Computed values

formula, theory, remark, total thermal conductivity at 100 K [W/(m·K)], total thermal conductivity at 150 K [W/(m·K)], total thermal conductivity at 200 K [W/(m·K)], total thermal conductivity at 250 K [W/(m·K)], total thermal conductivity at 400 K [W/(m·K)], total thermal conductivity at 500 K [W/(m·K)]
Pd4Si amorphous alloy, r2SCAN meta-GGA, a learned potential made the glass; this method failed its lab check, 3.08, 4.44, 5.79, 7.17, 11.4, 14.1